Q: What does transition-state theory on rev-vdW-DF2//r²SCAN+rVV10 give for the reaction RuO4 → RuO4* (in which the surface's Si-N bond parts) at a full inhibitor layer of pivalic acid (bound by tBuCOOH + NH2* → C5H9O2* + NH3; 3.4 per nm²) on amorphous Si3N4 with 4.3 NH2 and 4.3 NH per nm² (1.16 nm² cell, gas at 10 Pa) (remark: not checked against measurements; a structure isn't fully relaxed; from a constrained structure, not a true saddle; its edge-sharing tetrahedra may be unusually reactive; its electronic state is in doubt; one patch of a glass that a learned potential made; other bonds change too; the final products' energy is unknown; the slab has a lower form; with estimated vibrations)?
A: The log10 of net reaction events per site per second at 150 °C, disregarding competing reactions is -47.5, the log10 of net reaction events per site per second at 250 °C, disregarding competing reactions is -38.3 and the log10 of net reaction events per site per second at 350 °C, disregarding competing reactions is -32.0.

Q: What does transition-state theory on rev-vdW-DF2//r²SCAN+rVV10 give for the reaction O-H* + MoO2Br2 → O-MoOBr2(OH)* on amorphous SiO2 with 4.1 OH per nm² (1.45 nm² cell, gas at 10 Pa) (remark: this method missed its lab check on sticking probabilities; one patch of a glass that a learned potential made; the product can fall back, so it assumes a further step that takes 1 s; the slab has a lower form; with estimated vibrations)?
A: The log10 of net reaction events per site per second at 150 °C, disregarding competing reactions is -11.1, the log10 of net reaction events per site per second at 250 °C, disregarding competing reactions is -11.7, the log10 of net reaction events per site per second at 350 °C, disregarding competing reactions is -12.1 and the log10 of net reaction events per site per second at 450 °C, disregarding competing reactions is -12.4.

Q: What does transition-state theory on rev-vdW-DF2//r²SCAN+rVV10 give for the reaction HfCp(NMe2)3 → C11H22HfN3* + H* (by C-H scission; HfCp(NMe2)3 = (cyclopentadienyl)tris(dimethylamido)hafnium) at a full inhibitor layer of trichloro(propyl)silane (bound by Si(nPr)Cl3 → SiC3H7* + 3 Cl*; 1.3 per nm²), less one molecule per cell, on bare W(110) surface (lateral cell area 1.48 nm², under 10 Pa of gas) (remark: not checked against measurements; an unconfirmed saddle; the inhibitors move aside, over an unknown barrier; with estimated vibrations)?
A: The log10 of net reaction events per site per second at 150 °C, disregarding competing reactions is 4.1, the log10 of net reaction events per site per second at 250 °C, disregarding competing reactions is 4.1 and the log10 of net reaction events per site per second at 350 °C, disregarding competing reactions is 4.0.

Task: estimate the transition-state theory on r²SCAN+rVV10 result for the reaction PCl3 → PCl2* + Cl* on bare Ge(100), with buckled dimers (p(2×2)) (1.28 nm² cell, gas at 10 Pa) (remark: this method missed its lab check on sticking probabilities; a by-product's leaving isn't counted; a lower path may exist; the product can fall back, so it assumes a further step that takes 1 s).
Answer: log10 of net reaction events per site per second at 150 °C, disregarding competing reactions 4.3, log10 of net reaction events per site per second at 250 °C, disregarding competing reactions 4.2, log10 of net reaction events per site per second at 350 °C, disregarding competing reactions 4.0 and log10 of net reaction events per site per second at 450 °C, disregarding competing reactions 2.9

Task: estimate the transition-state theory on rev-vdW-DF2//r²SCAN+rVV10 result for the reaction IiPr → C9H15N2* + H* (by C-H scission, with the H going to the surface's N; IiPr = 1,3-diisopropylimidazol-2-ylidene) on bare TiN(100) (1.16 nm² cell, gas at 10 Pa) (remark: this method missed its lab check on sticking probabilities; crowded by its periodic images; the product can fall back, so it assumes a further step that takes 1 s; with estimated vibrations).
Answer: log10 of net reaction events per site per second at 150 °C, disregarding competing reactions -10.3, log10 of net reaction events per site per second at 250 °C, disregarding competing reactions -8.6, log10 of net reaction events per site per second at 350 °C, disregarding competing reactions -9.0 and log10 of net reaction events per site per second at 450 °C, disregarding competing reactions -9.8

Q: What does transition-state theory on optB88-vdW//r²SCAN+rVV10 give for the reaction Ru(tmm)(CO)3 → Ru(tmm)(CO)2* + CO* (Ru(tmm)(CO)3 = tricarbonyl(trimethylenemethane)ruthenium) at a full inhibitor layer of 3-hexyne (bound by hexyne → C6H9* + ½ H2; 3.3 per nm²) on bare Mo(110) surface (lateral cell area 1.54 nm², under 10 Pa of gas) (remark: not checked against measurements; from a constrained structure, not a true saddle; with estimated vibrations)?
A: The log10 of net reaction events per site per second at 150 °C, disregarding competing reactions is -16.9, the log10 of net reaction events per site per second at 250 °C, disregarding competing reactions is -14.2 and the log10 of net reaction events per site per second at 350 °C, disregarding competing reactions is -12.4.

Task: estimate the transition-state theory on optB88-vdW//r²SCAN+rVV10 result for the reaction [C5H7O2]* + Hf(NMe2)4 → NMe2* + [C5H7O2]Hf(NMe2)3* (Hf(NMe2)4 = tetrakis(dimethylamido)hafnium) at a full inhibitor layer of acetylacetone (enol) (bound by Hacac + OH* → C5H7O2* + H2O; 2.8 per nm²) on OH-covered Cu$_{2}$O(100) (5.6 bridging OH per nm²), a model for native Cu oxide (lateral cell area 1.43 nm², under 10 Pa of gas) (remark: not checked against measurements; a surface atom is drawn up, over an unknown barrier; from a constrained structure, not a true saddle; in the adsorbed product the ligand only bridges to the surface; the product can fall back, so it assumes a further step that takes 1 s; with estimated vibrations).
Answer: log10 of net reaction events per site per second at 150 °C, disregarding competing reactions -18.8, log10 of net reaction events per site per second at 250 °C, disregarding competing reactions -17.1 and log10 of net reaction events per site per second at 350 °C, disregarding competing reactions -17.3

Task: estimate the transition-state theory on rev-vdW-DF2//r²SCAN+rVV10 result for the reaction [C6H13S]* + RuO4 → [C6H13S]ORuO3* at a full inhibitor layer of hexanethiol (bound by HexSH → C6H13S* + ½ H2; 5.7 per nm²) on bare Ru(0001) (1.57 nm² cell, gas at 10 Pa) (remark: not checked against measurements; each molecule is taken to wait as the bound ion; from a constrained structure, not a true saddle; the adsorbed precursor is ionized, so this holds only at about one per cell; the top may be a constrained point on the way into the layer; with estimated vibrations).
Answer: log10 of net reaction events per site per second at 150 °C, disregarding competing reactions -1.3, log10 of net reaction events per site per second at 250 °C, disregarding competing reactions -1.2 and log10 of net reaction events per site per second at 350 °C, disregarding competing reactions -2.8

Task: estimate the transition-state theory on optB88-vdW//r²SCAN+rVV10 result for the reaction [C4H9S]* + HfCl4 → Cl* + [C4H9S]HfCl3 at a full inhibitor layer of butanethiol (bound by BuSH + OH* → C4H9S* + H2O; 3.3 per nm²) on non-crystalline HfO$_{2}$ with 6.7 surface OH groups per square nanometer (lateral cell area 1.19 nm², under 10 Pa of gas) (remark: not checked against measurements; from a constrained structure, not a true saddle; one patch of a glass that a learned potential made; the products lie above the transition state; with estimated vibrations).
Answer: log10 of net reaction events per site per second at 150 °C, disregarding competing reactions -2.9, log10 of net reaction events per site per second at 250 °C, disregarding competing reactions 1.3 and log10 of net reaction events per site per second at 350 °C, disregarding competing reactions 2.1

Task: estimate the transition-state theory on rev-vdW-DF2//r²SCAN+rVV10 result for the reaction Mo(NMe2)4 → Mo(NMe2)3* + NMe2* (Mo(NMe2)4 = tetrakis(dimethylamido)molybdenum) on bare TiSi$_{2}$ (C54) (001) (lateral cell area 1.57 nm², under 10 Pa of gas) (remark: this method missed its lab check on sticking probabilities; a structure isn't fully relaxed; its electronic state is in doubt; other bonds change too; the product can fall back, so it assumes a further step that takes 1 s; the slab has a lower form; with estimated vibrations).
Answer: log10 of net reaction events per site per second at 150 °C, disregarding competing reactions -4.8, log10 of net reaction events per site per second at 250 °C, disregarding competing reactions -4.1, log10 of net reaction events per site per second at 350 °C, disregarding competing reactions -3.6 and log10 of net reaction events per site per second at 450 °C, disregarding competing reactions -3.3

Q: What does transition-state theory on optB88-vdW//r²SCAN+rVV10 give for the reaction CH3S* → CH3* + S* at a full inhibitor layer of methanethiol (bound by MeSH → CH3S* + ½ H2; 6.1 per nm²) on bare Cu(111) (1.48 nm² cell) (remark: r2SCAN+rVV10 missed its lab check on layers' densities and losses; other bonds change too; the product can fall back, so it assumes a further step that takes 1 s; the products may lie far above their lowest places)?
A: The log10 of net reaction events per site per second at 150 °C, disregarding competing reactions is -7.5, the log10 of net reaction events per site per second at 250 °C, disregarding competing reactions is -6.1, the log10 of net reaction events per site per second at 350 °C, disregarding competing reactions is -5.1 and the log10 of net reaction events per site per second at 450 °C, disregarding competing reactions is -4.4.

Task: estimate the transition-state theory on optB88-vdW//r²SCAN+rVV10 result for the reaction O-H* + Ru(tmm)(CO)3 → O-Ru(CO)3(tmm·H)* (Ru(tmm)(CO)3 = tricarbonyl(trimethylenemethane)ruthenium) at a full inhibitor layer of bis(dimethylamino)dimethylsilane (bound by SiMe2(NMe2)2 + H* → SiC4H12N* + C2H7N; 1.8 per nm²) on amorphous Al2O3 with 7.2 OH per nm² (1.11 nm² cell, gas at 10 Pa) (remark: not checked against measurements; an unconfirmed saddle; one patch of a glass that a learned potential made; the product can fall back, so it assumes a further step that takes 1 s; the slab has a lower form; with estimated vibrations).
Answer: log10 of net reaction events per site per second at 150 °C, disregarding competing reactions -20.9, log10 of net reaction events per site per second at 250 °C, disregarding competing reactions -19.6 and log10 of net reaction events per site per second at 350 °C, disregarding competing reactions -18.7

Task: estimate the transition-state theory on HSE06-D3(BJ)//r²SCAN+rVV10 result for the reaction Si-H* + RuO4 → Si-(RuO4·H)* on Si(100)-(2×1):H with one H per dimer atom (lateral cell area 1.18 nm², under 10 Pa of gas) (remark: r2SCAN+rVV10 missed its lab check on sticking probabilities; a lower path may exist; a lower, reacted state exists; an electron probably moves on adsorption; with estimated vibrations).
Answer: log10 of net reaction events per site per second at 150 °C, disregarding competing reactions 1.2, log10 of net reaction events per site per second at 250 °C, disregarding competing reactions 1.0, log10 of net reaction events per site per second at 350 °C, disregarding competing reactions 0.9 and log10 of net reaction events per site per second at 450 °C, disregarding competing reactions 0.9